DFT results

compound  space group  case  method  remark  surface energy [J/m²]
AgAl  R-3m  (11-20) surface, 10.4 Å film  r2SCAN+SOC  doubtful: it includes the strain energy of another functional's geometry  0.94